Computed values

LiBa2RuO6 (Fm-3m) by PBEsol+DMFT -> largest local d moment surviving at long times in the paramagnet 0.449 μB, maximum short-time (τ = 0) d-shell moment 1.744 μB, mass enhancement m*/m 1.240